ZrNbN2 (Amm2); DFT (PBEsol); near-Fermi-level density of states (DOS, window half-width ≈ 0.4 eV) 0.378 states/eV per atom; energy relative to the ordered Pmma structure -19.76 meV atom⁻¹
LiMoN₂ (R3̄m); LAK; near-Fermi-level density of states (DOS, window half-width ≈ 0.2 eV) 0.502 states/eV per atom; average electron speed at the Fermi level 3.784 10⁵ m/s
NbMo₃N₄ (P2/m), -0.5% strain applied along the [001] axis; DFT (PBEsol); near-Fermi-level density of states (DOS, window half-width ≈ 0.2 eV) 0.470 states/eV per atom; strain energy 0.574 meV atom⁻¹; uniaxial stress (tension positive) -3.646 GPa
ZrTiSn2S8 (C2/m), -2.4% biaxial strain in the (001) plane; DFT (PBEsol); cell volume per atom 21.3 Å³ per atom
ZnGeN2 (R3m); DFT (PBEsol); lowest q = 0 optical phonon frequency ν_opt (minus sign if imaginary) 120.4 cm^-1
W3ZrO8 (P2/m); PET-OMAD-S (machine-learned potential) (remark: without LO-TO splitting); highest phonon wavenumber at q = 0 (without LO–TO splitting) 725 cm^-1
layered Li₂MnO₃, at p = 12 GPa; DFT-LDA; maximum distance from Mn to its first-shell neighbors 1.864 Å; ΔV/V -7.436 %
VCo₃ (I4/mmm); DFT (PBEsol); density ρ 8.944 g cm⁻³; average nearest-neighbor distance 2.456 Å; unit-cell parameter a 3.473 Å; cell length c 7.010 Å; ⟨d⟩ from the Co site to its 12 NNs 2.463 Å
Li₂SbOF₅ (P3₁), (0001) biaxial strain, ε = +1.6%; DFT-LDA; computed lowest direct bandgap 2.469 eV
AsTaSe₄, two-dimensional crystal; DFT (PBE) (remark: doubtful); work function Φ 5.22 eV
SnGe₂Si₃N₈ (Pm), uniaxially strained by +2% along [001], zero transverse strain; HSE06@PBE; computed energy gap 3.54 eV
Ga₂Al₂SbPAs₂ (Aem2), -4.5% equibiaxial strain in (010), other strain components zero; DFT (r2SCAN); computed lowest direct bandgap 0.671 eV